Computed values

crystal, space group, system, theory, equilibrium volume V_0 (GGA-PBE) [Å^3/atom], energy of formation calculated with the PBE functional [eV/atom]
K3Bi4Te8, P-3m1, compare: mixture, DFT-PBE, 37.47, -0.498